First-principles data

r2SCAN+rVV10 shifted to the HSE06 gap predicts that C12H6N4O2Zn (space group Pc) has an optical absorption edge at 1 μm⁻¹ (direct transitions only) of 3.14 eV, a calculated absorption onset relative to the band gap of 0.05 eV, an optical absorption edge at 10 μm⁻¹ (direct transitions only) of 3.39 eV, an α$_{direct}$ at λ = 589 nm of 0.00 per μm and a η$_{max}$ of an ideal 0.5 μm thick solar cell (direct transitions only) of 3.1 %.
r2SCAN+rVV10 shifted to the HSE06 gap predicts that C$_7$H$_8$O (space group #4) has an optical absorption edge at 1 μm⁻¹ (direct transitions only) of 5.33 eV, a calculated absorption onset relative to the band gap of 0.45 eV, an optical absorption edge at 10 μm⁻¹ (direct transitions only) of 5.35 eV, an α$_{direct}$ at λ = 589 nm of 0.00 per μm and a η$_{max}$ of an ideal 0.5 μm thick solar cell (direct transitions only) of 0.0 %.
r2SCAN shifted to the HSE06 gap gives CeOF$_2$ (space group #123) an optical absorption edge at 1 μm⁻¹ (direct transitions only) of 5.01 eV, a calculated absorption onset relative to the band gap of 1.32 eV, an optical absorption edge at 10 μm⁻¹ (direct transitions only) of 5.13 eV, an α$_{direct}$ at λ = 589 nm of 0.00 per μm and a η$_{max}$ of an ideal 0.5 μm thick solar cell (direct transitions only) of 0.0 %.
r2SCAN+rVV10 shifted to the HSE06 gap predicts that C$_{16}$H$_{19}$FO (space group #4) has an optical absorption edge at 1 μm⁻¹ (direct transitions only) of 4.85 eV, a calculated absorption onset relative to the band gap of 0.05 eV, an optical absorption edge at 10 μm⁻¹ (direct transitions only) of 5.65 eV, an α$_{direct}$ at λ = 589 nm of 0.00 per μm and a η$_{max}$ of an ideal 0.5 μm thick solar cell (direct transitions only) of 0.0 %.
r2SCAN shifted to the HSE06 gap predicts that Cs$_4$K$_2$CuSi$_2$O$_8$ (space group #136) has an optical absorption edge at 1 μm⁻¹ (direct transitions only) of 4.46 eV, a calculated absorption onset relative to the band gap of 0.80 eV, an optical absorption edge at 10 μm⁻¹ (direct transitions only) of 5.10 eV, an α$_{direct}$ at λ = 589 nm of 0.00 per μm and a η$_{max}$ of an ideal 0.5 μm thick solar cell (direct transitions only) of 0.0 %.
r2SCAN shifted to the HSE06 gap predicts that Fr$_2$BaAm$_2$O$_7$ (space group #139) has an optical absorption edge at 1 μm⁻¹ (direct transitions only) of 2.80 eV, a calculated absorption onset relative to the band gap of 0.04 eV, an optical absorption edge at 10 μm⁻¹ (direct transitions only) of 3.83 eV, an α$_{direct}$ at λ = 589 nm of 0.00 per μm and a η$_{max}$ of an ideal 0.5 μm thick solar cell (direct transitions only) of 6.7 %.
r2SCAN+rVV10 shifted to the HSE06 gap predicts that SiPI (space group #29) has an optical absorption edge at 1 μm⁻¹ (direct transitions only) of 3.16 eV, a calculated absorption onset relative to the band gap of 0.28 eV, an optical absorption edge at 10 μm⁻¹ (direct transitions only) of 3.29 eV, an α$_{direct}$ at λ = 589 nm of 0.00 per μm and a η$_{max}$ of an ideal 0.5 μm thick solar cell (direct transitions only) of 2.7 %.
r2SCAN+U shifted to the HSE06 gap gives CoFeF$_4$ (space group #30) an optical absorption edge at 1 μm⁻¹ (direct transitions only) of 3.62 eV, a calculated absorption onset relative to the band gap of 0.03 eV, an optical absorption edge at 10 μm⁻¹ (direct transitions only) of 6.70 eV, an α$_{direct}$ at λ = 589 nm of 0.00 per μm and a η$_{max}$ of an ideal 0.5 μm thick solar cell (direct transitions only) of 0.4 %.
r2SCAN shifted to the HSE06 gap predicts that orthorhombic CaTiO3 (space group Pnma) has an optical absorption edge at 1 μm⁻¹ (direct transitions only) of 3.97 eV, a calculated absorption onset relative to the band gap of 0.05 eV, an optical absorption edge at 10 μm⁻¹ (direct transitions only) of 4.21 eV, an α$_{direct}$ at λ = 589 nm of 0.00 per μm and a η$_{max}$ of an ideal 0.5 μm thick solar cell (direct transitions only) of 0.0 %.
r2SCAN+U shifted to the HSE06 gap predicts that AgNiF$_3$ (space group #148) has an optical absorption edge at 1 μm⁻¹ (direct transitions only) of 4.41 eV, a calculated absorption onset relative to the band gap of 0.90 eV, an optical absorption edge at 10 μm⁻¹ (direct transitions only) of 5.80 eV, an α$_{direct}$ at λ = 589 nm of 0.00 per μm and a η$_{max}$ of an ideal 0.5 μm thick solar cell (direct transitions only) of 0.0 %.
r2SCAN+rVV10 shifted to the HSE06 gap predicts that RbTlCl2F2 (space group Cmcm) has an optical absorption edge at 1 μm⁻¹ (direct transitions only) of 3.88 eV, a calculated absorption onset relative to the band gap of 0.38 eV, an optical absorption edge at 10 μm⁻¹ (direct transitions only) of 4.74 eV, an α$_{direct}$ at λ = 589 nm of 0.00 per μm and a η$_{max}$ of an ideal 0.5 μm thick solar cell (direct transitions only) of 0.2 %.
r2SCAN+rVV10 shifted to the HSE06 gap gives C$_{15}$H$_{11}$NO$_2$ (space group #2) an optical absorption edge at 1 μm⁻¹ (direct transitions only) of 3.62 eV, a calculated absorption onset relative to the band gap of 0.10 eV, an optical absorption edge at 10 μm⁻¹ (direct transitions only) of 4.45 eV, an α$_{direct}$ at λ = 589 nm of 0.00 per μm and a η$_{max}$ of an ideal 0.5 μm thick solar cell (direct transitions only) of 0.8 %.
r2SCAN shifted to the HSE06 gap gives WO2(SeO3) (space group Cc) an optical absorption edge at 1 μm⁻¹ (direct transitions only) of 3.71 eV, a calculated absorption onset relative to the band gap of 0.03 eV, an optical absorption edge at 10 μm⁻¹ (direct transitions only) of 4.58 eV, an α$_{direct}$ at λ = 589 nm of 0.00 per μm and a η$_{max}$ of an ideal 0.5 μm thick solar cell (direct transitions only) of 0.5 %.
r2SCAN shifted to the HSE06 gap+SOC gives BaPbI$_4$ (space group #12) an optical absorption edge at 1 μm⁻¹ (direct transitions only) of 2.86 eV, a calculated absorption onset relative to the band gap of 0.09 eV, an optical absorption edge at 10 μm⁻¹ (direct transitions only) of 3.17 eV, an α$_{direct}$ at λ = 589 nm of 0.00 per μm and a η$_{max}$ of an ideal 0.5 μm thick solar cell (direct transitions only) of 6.0 %.
r2SCAN+rVV10 shifted to the HSE06 gap predicts that ScSBr (space group Pmmn) has an optical absorption edge at 1 μm⁻¹ (direct transitions only) of 3.37 eV, a calculated absorption onset relative to the band gap of 0.29 eV, an optical absorption edge at 10 μm⁻¹ (direct transitions only) of 3.70 eV, an α$_{direct}$ at λ = 589 nm of 0.00 per μm and a η$_{max}$ of an ideal 0.5 μm thick solar cell (direct transitions only) of 1.8 %.
r2SCAN+rVV10 shifted to the HSE06 gap gives RbSrInBr$_6$ (space group #163) an optical absorption edge at 1 μm⁻¹ (direct transitions only) of 4.21 eV, a calculated absorption onset relative to the band gap of 0.11 eV, an optical absorption edge at 10 μm⁻¹ (direct transitions only) of 4.44 eV, an α$_{direct}$ at λ = 589 nm of 0.00 per μm and a η$_{max}$ of an ideal 0.5 μm thick solar cell (direct transitions only) of 0.0 %.